First-principles data

| Compound | Space group | Case | Method | Strain perpendicular to the (001) plane [%] |
|---|---|---|---|---|
| tetragonal GaN4PZn2 | I-4 | (001) biaxial strain, ε = +1% | HSE06 | -1.132 |
| tetragonal Bi4KRb3Sr4 | I4mm | (001) biaxial strain, ε = +3.6% | HSE06 | -3.430 |
| chalcopyrite zinc silicon phosphide | I-42d | (001) biaxial strain, ε = +1.5% | r2SCAN | -1.379 |
| Ti3Ir2Pt | P4/mmm | +1.2% biaxial strain in the (001) plane | r2SCAN | -1.188 |
| AgPbSeF | P4/nmm | -0.5% biaxial strain in the (001) plane | r2SCAN | 0.667 |
| tetragonal As4GaIn4Sb | I-4m2 | (001) biaxial strain, ε = +0.75% | r2SCAN | -0.777 |
| chalcopyrite copper aluminum ditelluride | - | (001) biaxial strain, ε = -0.8% | HSE06 | 0.906 |
| Hf4RhIn | P4/mmm | +2.4% biaxial strain in the (001) plane | r2SCAN | -4.013 |
| tetragonal AsLa2O2SbZn2 | P4mm | (001) biaxial strain, ε = +0.8% | HSE06 | -0.710 |
| tetragonal ordered Mg0.2Cd0.8Te | I-4m2 | (001) biaxial strain, ε = -1% | HSE06 | 1.291 |
| OsGa3 | P42/mnm | -1.2% biaxial strain in the (001) plane | r2SCAN | 1.232 |
| tetragonal AlBeGaTe4 | I-4 | (001) biaxial strain, ε = +1.6% | HSE06 | -1.317 |
| tetragonal AgCo2Ni3 | P4/mmm | (001) biaxial strain, ε = -1.5% | r2SCAN | 1.926 |
| stannite Cu2CdSiTe4 | I-42m | +1.5% biaxial strain in the (001) plane | HSE06 | -1.813 |
| tetragonal Ag2Au | I4/mmm | (001) biaxial strain, ε = +3% | r2SCAN | -4.794 |
| CuAu-ordered copper indium sulfide | P-4m2 | (001) biaxial strain, ε = -1% | HSE06 | 1.288 |
| tetragonal Al2GaP2Sb | I-4m2 | (001) biaxial strain, ε = +1% | r2SCAN | -0.915 |
| tetragonal Cu2GeMgTe4 | I-42m | (001) biaxial strain, ε = +4.5% | r2SCAN | -5.589 |
| tetragonal niobium nitride | I41md | (001) biaxial strain, ε = -1.2% | r2SCAN | 0.557 |
| tetragonal CoGeMg | P4/nmm | (001) biaxial strain, ε = -0.75% | r2SCAN | 0.570 |
| tetragonal Ir2VZn | P4/mmm | (001) biaxial strain, ε = +1% | r2SCAN | -1.310 |
| tetragonal Cu2Sc3Zr | P4/mmm | (001) biaxial strain, ε = -1.2% | r2SCAN | 1.089 |
| tetragonal Al3Cu3NbTa | P4mm | (001) biaxial strain, ε = +3% | r2SCAN | -3.359 |
| tetragonal Co2GaHf | P4/mmm | (001) biaxial strain, ε = -1.5% | r2SCAN | 1.767 |
| tetragonal Ga2GeTe | I-42d | (001) biaxial strain, ε = +3% | r2SCAN | -2.594 |
| BeO | I4/m | +4.5% biaxial strain in the (001) plane | r2SCAN | -1.927 |
| stannite-type CuMn2InSe4 | I-42m | -2.25% biaxial strain in the (001) plane | HSE06 | 2.862 |
| tetragonal ordered Hf0.5Ti0.5Au | P4mm | (001) biaxial strain, ε = -2.25% | r2SCAN | 2.893 |